Computed values

Within CCSD(T)//ωB97X-D3(BJ), the gas-phase dissociative electron attachment e⁻ + Ge(NHMe)(NEtMe) → Ge(NHMe)⁻ + NEtMe (remark: not checked against measurements; a ground state's spin is unsure) is found to have a thermodynamic threshold (T = 0 K) of 2.88 eV. An In atom (bonded to 6 O; 3.37 Å from the defect) at interstitial H (charge -1; as H on metal; nearest metals Ga at 1.8 Å, In at 2.0 Å, In at 2.7 Å, Ga at 3.2 Å and In at 3.4 Å) in amorphous In-Ga oxide (In:Ga = 1:2) was studied in LAK on r²SCAN geometries (remark: such values missed their lab check, which had only other elements; a learned potential made the glass; usually not the lowest form at this charge), where its ¹¹⁵In quadrupole coupling C_Q (eQV_zz/h) equals -140 MHz. The ligand transfer F* + TiCl4 → Cl* + TiFCl3, which hands Cl to a top Ga atom (originally bonded to 5 F) on a-GaF3 (A = 1.39 nm² per surface cell) was studied in ωB97M-V//r²SCAN+rVV10 (remark: r2SCAN+rVV10 missed its lab check on barriers; a higher saddle may lie on the way; a ligand has nearly transferred in the adsorbed state; a lower path may exist; one site of one small amorphous model; the barrier may be largely the molecule's release from another site; the saddle may be that of another motion), where its Ea from the adsorbed state equals 0.26 eV. copper substituted for silicon at the (114)[1-10] symmetrical tilt grain boundary in C11b-structured MoSi2 (A = 0.81 nm² per solute) was studied in GGA-PBEsol (remark: not checked against measurements), where its energy of the solute at its most stable segregation site minus that on a substitutional site in bulk MoSi2 equals -1.29 eV. A fluorine–nitrogen defect pair (F_O–N_O) in cubic yttrium oxide (#206) (charge +1, spin 1/2, about C1 symmetry, nucleus: Y with 4 O at 2.16 to 2.30 Å, 1 N at 2.31 Å and 1 F at 2.53 Å, 2.31 Å from the atom with the most spin) was studied in HSE, where its net spin within the atom's Voronoi cell equals -0.004 electrons, its l = 0 projected spin population in the atom's PAW sphere equals -0.002 electrons, its net p-electron spin within the atom's projector augmented-wave sphere equals -0.004 electrons, its Nd↑ − Nd↓ in the atom's PAW sphere equals -0.006 electrons and its f-orbital spin population in the atom's PAW sphere equals 0.003 electrons. Within HSE06 on r²SCAN geometries, an O atom (bonded to 1 In, 1 Ga and 1 Zn; 2.78 Å from the defect) at an O vacancy (charge +2; the missing O was bonded to 2 In and 2 Zn; nearest metals In at 2.0 Å, In at 2.2 Å, Zn at 2.6 Å, Zn at 2.9 Å and Zn at 3.1 Å) in amorphous In-Ga-Zn-O (In:Ga:Zn = 3:1:1) (remark: such values missed their lab check; a learned potential made the glass; includes a lasting rearrangement of the glass; the sign means little, as η is near 1) is found to have a ¹⁷O quadrupolar coupling constant C_Q of 4.62 MHz. Within HSE, Cu_Ga with added H near the a-SiO2/a-InGaZnO4 interface (z = 2.8 Å into amorphous InGaZnO4, with z = 0 at interface 1) (remark: one site in one model; one charge is only metastable; the glass itself may hold the carrier; not checked against measurements) is found to have a (0/-1) charge transition level above the VBM of amorphous InGaZnO4 of 2.93 eV. Within ωB97M-V/SMD//B3LYP-D4, aqueous-phase scission of the silicon–germanium bond in SiH(GeH3)2-GeH3 (a molecular model for SiGe) by the NH2O⁻ ion (with 3 extra explicit water molecules and 1 M etchant, via an associative route) (remark: this method missed its lab check; no saddle was found, so a constrained structure stands in for it) is found to have a Gibbs free energy of the first transition state (Si-O bond formation) relative to the separated reactants at 25 °C of 32.2 kJ/mol and a ΔG_TS2 relative to the free reactants (Si-Ge breaking, T = 25 °C) of 31.6 kJ/mol. An O atom (bonded to 2 In and 1 Ga; 2.70 Å from the defect) at interstitial H (charge -1; as H on metal; nearest metals In at 1.8 Å, Ga at 2.9 Å, Ga at 3.0 Å, Ga at 3.2 Å and Ga at 3.3 Å) in amorphous In-Ga oxide (In:Ga = 1:1) was studied in r²SCAN (remark: not checked against measurements; a learned potential made the glass; usually not the lowest form at this charge; without the cell's charged background, about 0.2 eV higher per unit of positive charge; with the core hole its sign may differ), where its initial-state chemical shift of the O 1s binding energy from its mean in the defect-free film equals -0.42 eV and its initial-state chemical shift of the O 1s XPS binding energy from the same atom's defect-free value equals -0.68 eV. Within HSE06 on r²SCAN geometries, Cd-doped GaAlAs2 (P-4m2, 6.25% of Al sites substituted, 6.8×10²⁰ cm⁻³) (ordered alloy, neutral dopants in a periodic supercell, undoped r2SCAN lattice parameters, without SOC) (remark: not checked against measurements) is found to have a relative band velocity at EF (doped/undoped, with the dopant-array band-folding correction) of 0.96, a Bloch spectral weight of the unfolded band at the Fermi level EF of 83 %, a fraction of the band's weight on cadmium at the Fermi surface of 4.1 % and a site-projected band weight at the Fermi surface (replaced atom, before doping) of 0.5 %. An ordered alloy with Be substituting for 1 of 16 Mo atoms in molybdenum (#229) (uncharged Mo15Be ordered cell, symmetry Pm-3m, pulled along [100] under uniaxial stress) was studied in r²SCAN, where its length of the most stretched Mo–Mo bond at 0% tensile strain equals 3.126 Å, its length of the most stretched Mo–Mo bond at 1% tensile strain equals 3.159 Å, its length of the most stretched Mo–Mo bond at 2.5% tensile strain equals 3.210 Å, its length of the most stretched Mo–Mo bond at 5% tensile strain equals 3.293 Å, its length of the most stretched Mo–Mo bond at 7.5% tensile strain equals 3.374 Å and its length of the most stretched Mo–Mo bond at 10% tensile strain equals 3.454 Å. Within HSE, a substitutional silver impurity at the titanium site in tetragonal strontium titanate (#140) (spin magnetic moments of 0 and 1 μB in charge states +1 and 0, respectively) (remark: the same atoms are lower as another defect; one charge is never the lowest (negative U); depends on the cell's size; may include a distortion of the host itself) is found to have a configuration coordinate displacement ΔQ for the +1/0 transition of 1.92 amu^½ Å and a largest atom displacement on changing charge state, +1/0 of 0.15 Å. An In atom (bonded to 5 O; 3.80 Å from the defect) at an O vacancy holding two H (charge 0; as two H on metals; the missing O was bonded to 2 Ga and 1 Zn; nearest metals Ga at 1.6 Å, Ga at 2.1 Å, Zn at 2.1 Å, Ga at 3.2 Å and In at 3.5 Å) in amorphous In-Ga-Zn-O (In:Ga:Zn = 10:1:1) was studied in HSE06 on r²SCAN geometries (remark: such values missed their lab check, which had only other elements; a learned potential made the glass; includes a lasting rearrangement of the glass), where its ¹¹⁵In quadrupole coupling C_Q (eQV_zz/h) equals 291 MHz. Within PBEsol on HSE06 geometries, Mg on Ti's site next to interstitial H in rutile TiO2 (P42/mnm) (charge 0, spin 1/2, about C1 symmetry, nucleus: O with 3 Ti at 1.93 to 1.99 Å, 2.72 Å from the atom with the most spin) (remark: this charge is never the stable one) is found to have a ¹⁷O A_iso of -5.32 MHz, a ¹⁷O anisotropic HFCC A_aniso (A∥ = A_iso + 2A_aniso) of -7.27 MHz, a nuclear quadrupole coupling constant of ¹⁷O of 1.05 MHz and a net spin within the atom's Voronoi cell of 0.045 electrons. A germanium–vacancy defect pair (Ge_Si–Vac_Si) in 4H-silicon carbide (#186) (hh configuration (hexagonal Si site + hexagonal Si site), total magnetic moment 3 μB for q = -1 and 2 μB for q = -2, metastable configuration for q = -2) was studied in HSE (remark: the spin is unsure; the pair isn't bound at some charges), where its configuration coordinate displacement ΔQ for the -1/-2 transition equals 0.80 amu^½ Å and its largest atom displacement on changing charge state, -1/-2 equals 0.06 Å. the attack of aqueous F⁻, accompanied by NH4⁺, that breaks the Si–Si bond of the Si cluster model SiH2(OH)-SiH3 (associative route in 1 M pre-associated etchant with 3 extra explicit solvent waters) was studied in LC-ωPBE-D3(BJ)/SMD//B3LYP-D4 (remark: this method missed its lab check; in ωB97M-V/SMD it lies below a neighboring minimum, so is no barrier from that side), where its free energy of the H-transfer transition state TS3 relative to the isolated reactants at 25 °C equals 62.3 kJ/mol.